Computed values

We ran r2SCAN on a (110)-oriented surface of Ti$_{2}$NbCN$_{2}$ in I4/mmm (8.6 Å slab) and found that its density of states N(E) averaged over approximately E$_{F}$ ± 0.2 eV is 0.426 states/eV per atom.
We ran PET-OMat-S (machine-learned potential) on Sr$_{2}$Mg$_{2}$Zn$_{3}$CuSi$_{4}$ in Cm and found that its G$_{Hill}$ is 24.63 GPa, its isotropic Young's modulus in the Voigt–Reuss–Hill (VRH) scheme is 64.28 GPa, its highest Gamma-point phonon wavenumber of the calculated cell is 308.9 cm⁻¹, its alloy formation enthalpy from the P$\bar{3}$m1 parent compounds SrMgZn$_{2}$Si$_{2}$ and SrMgCu$_{2}$Si$_{2}$ is 1.879 meV/atom, its Hill-averaged Poisson ratio is 0.305 and its polycrystalline longitudinal elastic wave velocity v$_{l}$ is 4.597 km s⁻¹.
We ran HSE06 on a (10$\bar{1}$0)-oriented surface of dinickel silicide in P$\bar{6}$2m (5.5 Å slab) (remark: doubtful: it includes the strain energy of another functional's geometry) and found that its γ$_{surf}$ is 2.28 J/m2.
We ran PBEsol on Li2AgPSe4 in I-42m and found that its polycrystalline longitudinal elastic wave velocity v$_{l}$ is 3.379 km s⁻¹, its v$_{t}$ (polycrystal) is 1.487 km s⁻¹ and its elastic Debye temperature θ$_{D}$ is 176.7 K.
We ran mBEEF on Va$_{\mathrm{Cs}}$[0] (11-fold site) in cesium beryllium phosphide (Cs$_{4}$BeP$_{2}$) in R$\bar{3}$m (28-site supercell, all Δμ = 0 relative to the elemental phases) and found that its energy of formation is 1.54 eV.
When scandium-site tantalum in tetragonal ScRhPt2 in No. 123 (1 in 8) is calculated with PBEsol+SOC, the density of states N(E) averaged over approximately E$_{F}$ ± 0.4 eV is 0.753 states/eV per atom.
We ran HSE06 on Va$_{\mathrm{Sc}}$[0] (3-fold site) in Sc$_{3}$C$_{2}$Sb in P6$_{3}$/mmc (36-atom supercell) and found that its density of states N(E) averaged over approximately E$_{F}$ ± 0.4 eV is 0.377 states/eV per atom.
When ordered WS$_{0.5}$Te$_{1.5}$ in P$\bar{3}$m1 is calculated with LDA (remark: doubtful: it includes the strain energy of another functional's geometry), the formation energy is -0.28 eV per atom.
When platinum gold antimonide (Pt$_{3}$AuSb$_{8}$) in R$\bar{3}$ is calculated with PET-OMat-S (machine-learned potential), the formation energy is -0.36 eV per atom.
When the (11-20) surface of Ta2RuNiSi2 in R3m (4.1 Å film) is calculated with SCAN+rVV10 (remark: doubtful: it includes the strain energy of another functional's geometry), the γ$_{surf}$ is 2.69 J/m2.
We ran PBEsol on tin phosphide (Sn$_{3}$P$_{4}$) in R$\bar{3}$m and found that its volume per atom is 23.9 Å3/atom.
We ran PBEsol on manganese zinc fluoride (MnZnF$_{4}$) in P2$_{1}$/c (remark: not the ground state) and found that its G$_{Hill}$ is 31.20 GPa, its isotropic Young's modulus in the Voigt–Reuss–Hill (VRH) scheme is 85.04 GPa, its maximum site-projected spin moment is 4.144 μB, its Hill-averaged Poisson ratio is 0.363, its polycrystalline longitudinal elastic wave velocity v$_{l}$ is 5.717 km s⁻¹ and its v$_{t}$ (polycrystal) is 2.654 km s⁻¹.
When ordered K$_{2.5}$Li$_{0.5}$Sb in R$\bar{3}$m is calculated with HSE06, the calculated smallest valence-to-conduction band gap at the same k-point is 1.235 eV.
We ran r2SCAN+SOC on Ge$_{\mathrm{Nb}}$ in Nb$_{3}$Ir intermetallic in Pm$\bar{3}$n (site fraction 1/24) and found that its density of states N(E) averaged over approximately E$_{F}$ ± 0.4 eV is 0.655 states/eV per atom.
When LaCrCl$_{3}$F$_{3}$ in Fmm2 is calculated with PBEsol, the volume per atom is 24.3 Å3/atom.
When FrAsSe$_{3}$ in P2$_{1}$ is calculated with PET-MAD-S 1.6 (machine-learned potential), the compression modulus is 15 GPa.